Computed values

crystal; space group; system; theory; remark; result
Sn4Ge8Se3STe8; P3m1; -; PET-MAD-S 1.6 (machine-learned potential); -; "shear modulus (VRH average) 20.45 GPa; VRH Young's modulus 49.46 GPa; elastic tensor component C11 74.47 GPa; elastic tensor component C12 16.67 GPa; elastic tensor component C13 20.18 GPa; elastic tensor component C33 25.53 GPa"
Nb3O8Ta; Cmmm; neutral Nb vacancy (site 2 of 2), vs. pure elements, 24 atoms/cell; DFT-PBEsol; -; ΔEf 1.36 eV
A15 AlNb3; -; -; DFT-PBE; -; cell volume per atom 17.5 Å³/atom
c-AsB (110) surface; -; t_film = 15.3 Å; DFT (r2SCAN); -; specific surface energy 1.60 J/m^2
LiMg2 (10-10) surface; R32; t_film = 9.5 Å; PET-MAD-S 1.6 (machine-learned potential); -; specific surface energy 0.73 J/m^2
NNb; -; (10-10) film, thickness t ≈ 10 Å; DFT (r2SCAN); -; E_vac − EF 3.76 eV
Mo2W3 (110) surface; C2/m; t_film = 4.2 Å; DFT-PBEsol; -; calculated E_gap 0.00 eV
MoSe3TeW; P3m1; neutral Te on the Mo site, vs. pure elements, 24 atoms/cell; PBE+D3(BJ); -; ΔEf 4.90 eV
CaReH9; P63/mmc; -; DFT-PBE; -; heat of formation -0.21 eV/atom
AuCuSn2; P3m1; neutral Sn vacancy (site 2 of 6), 36 atoms per supercell; PBE+D3(BJ); -; electronic DOS in a window of about ±0.4 eV centered on the Fermi energy 0.364 states/eV per atom
AlInO6Sc2; R3; -; DFT (LDA); -; "crystallographic density Dx 5.111 g/cm³; mean NN distance 1.956 angstrom; unit-cell parameter a 5.162 angstrom; lattice constant c 13.84 angstrom; mean bond length at the Sc site for 6-fold coordination 2.094 angstrom"
O3PZn; R3; -; PBE+D3(BJ); -; "crystallographic density Dx 3.309 g/cm³; mean NN distance 1.655 angstrom; unit-cell parameter a 5.357 angstrom; lattice constant c 17.49 angstrom; mean bond length at the Zn site for 3-fold coordination 1.995 angstrom"
SSe7Sn4; P3m1; -; rVV10; -; calculated E_gap 0.25 eV
Au5CuSn6; P-3m1; -; MACE-MPA-0 (machine-learned potential); without LO-TO splitting; highest-frequency Γ mode without LO–TO splitting 186 cm⁻¹
CoCrIrPb (110) surface; F-43m; t_film = 4.5 Å; DFT-PBE; doubtful: the run may have ended in a false, metastable or unconverged electronic or spin state; specific surface energy 0.79 J/m^2
Hf2N5W2; C2/m; -; PET-OMat-S (machine-learned potential); -; lowest zone-centre optic mode frequency (negative when imaginary) 68.80 cm⁻¹
S4SnTi (110) surface; Imma; t_film = 10.0 Å; PET-OMAD-S (machine-learned potential); -; specific surface energy 0.37 J/m^2
NbO8TaY2; C2; -; HSE06@PBE; -; "calculated largest gap near EF 5.684 eV; calculated HOMO-LUMO gap 5.684 eV"
gupeiite (Fe3Si); -; (110) face, t_film = 3.9 Å; DFT (LDA); -; magnetization M 1.51 μ_B/atom
As2Co2Cs; I4/mmm; Cu substitutional on Co, substituted fraction x = 1/10; optB88-vdW; doubtful: it includes the strain energy of another functional's geometry; energy of substitution 1.04 eV
AuCdLi2; Fm-3m; In substitutional on Cd, substituted fraction x = 1/8; DFT (r2SCAN); -; "unit-cell parameter a 6.323 angstrom; mean dopant–neighbour distance over the 8 closest atoms 2.761 angstrom; ΔV_atom/V_atom 0.602 %"
Li2O7PbTa2; I4/mmm; -; hybrid DFT (HSE06); -; calculated E_gap 3.55 eV
In2SeTe; R3m; sheet, N = 2 layers; PBE+D3(BJ); -; calculated E_gap 0.82 eV
high-temperature clinoenstatite (MgO3Si); -; (001) face, t_film = 7.4 Å; PBEsol+D3(BJ); doubtful: it includes the strain energy of another functional's geometry; specific surface energy 1.82 J/m^2
PdPt3S4; Fmmm; neutral Pd-on-Pt antisite (site 2 of 2), 24-atom cell, from the pure elements; r2SCAN+rVV10; doubtful: it includes the strain energy of another functional's geometry; ΔEf 0.13 eV
Al2As3Ga2Sb; Pmm2; -; DFT-PBEsol; -; "unit-cell parameter a 4.093 angstrom; unit-cell parameter b 8.197 angstrom; lattice constant c 5.783 angstrom"
Ba2O9SrTi3; Pm; -; DFT (r2SCAN); -; "calculated largest gap near EF 2.457 eV; calculated HOMO-LUMO gap 2.457 eV"
O4SiSn; Cmmm; N substitutional on O (4-fold site), 6.25% N-doped, +3% (010) epitaxial strain ({110} in tetragonal indexing); DFT (LDA); -; "net μ_spin per cell 1 Bohr magnetons; maximum atom-resolved spin moment 0.719 Bohr magnetons"
CHfNTi; R3m; neutral C on the N site, 28 atoms per supercell; DFT-PBE; -; electronic DOS in a window of about ±0.4 eV centered on the Fermi energy 0.284 states/eV per atom
ZnSiN2; R-3m; -; MACE-MPA-0 (machine-learned potential); -; cell volume per atom 8.9 Å³/atom
GeSi3; R3; neutral Ge vacancy (site 2 of 3), 24-atom supercell, Si-rich conditions; SevenNet-0 (machine-learned potential); -; ΔEf 2.24 eV
Ge3Si5; P1; -; rVV10; doubtful: it includes the strain energy of another functional's geometry; ΔE_mix vs. Ia-3 Si and Ia-3 Ge 36.03 meV per atom